DFT results

- LaCdSi in P6₃/mmc: DFT (PBEsol) bulk modulus B 74 GPa
- ordered SnS₀.₈Te₀.₂ in R-3m: PET-OMat-S (machine-learned potential) bulk modulus B 52 GPa
- SrMg₅N₂Sb₂ in I4/mmm: DFT (LDA) bulk modulus B 81 GPa
- Li5Pt in P-62m: vdW-DF3-opt2 bulk modulus B 34 GPa
- HfSn2S3Se3 in P3m1: HSE06+D3(BJ) bulk modulus B 43 GPa
- Pb₂CdSnTe₄ in R3m: PET-OMat-S (machine-learned potential) bulk modulus B 33 GPa
- Ta₂VRu₃Co₃Pt₃ in P-1: PET-OMat-S (machine-learned potential) bulk modulus B 239 GPa
- Li₂BaCaP₂ in P-3m1: optB88-vdW bulk modulus B 47 GPa
- CdNbNi₂ in P4/mmm: DFT (PBEsol) bulk modulus B 162 GPa
- Na₂Ga₂S₃Se in C2: DFT (PBEsol) bulk modulus B 34 GPa
- VTiSiC₃ in P3m1: DFT (PBEsol) bulk modulus B 199 GPa
- Co₃Pt₆NiPd₂ in P-1: MACE-MPA-0 (machine-learned potential) bulk modulus B 223 GPa
- W₃TaN₄ in Pm: DFT (PBEsol) bulk modulus B 297 GPa
- InSc₃Ag₂ in P4/mmm: PET-MAD-S 1.6 (machine-learned potential) bulk modulus B 71 GPa
- MgV₄InN₂ in P-6m2: PET-MAD-S 1.6 (machine-learned potential) bulk modulus B 121 GPa
- Rb₂CsKAg₄Se₄ in C2/m: DFT (PBEsol) bulk modulus B 32 GPa
- Pd₈Zn in I4/mmm: GFN1-xTB (tight binding) bulk modulus B 121 GPa
- BaTaNO₂ in P4mm: DFT (PBEsol) bulk modulus B 146 GPa
- NaYRuH₆ in F-43m: DFT (PBEsol) bulk modulus B 71 GPa
- TaTi₃Au₂ in Amm2: PET-OMAD-S (machine-learned potential) bulk modulus B 146 GPa
- Sr₃AsIBr₂ in P4/mmm: PET-MAD-S 1.6 (machine-learned potential) bulk modulus B 32 GPa
- ZnSbInS4 in Imma: DFT (PBEsol) bulk modulus B 71 GPa
- Ge4RuP4 in P1: DFT (PBEsol) bulk modulus B 114 GPa
- LaSbO₄ in I4₁/a: DFT (PBEsol) bulk modulus B 121 GPa